Simulation summary

Calculations on Cd3MgS4 (space group I-42m, no. 121) with r2SCAN yield a theoretical bandgap of 2.12 eV.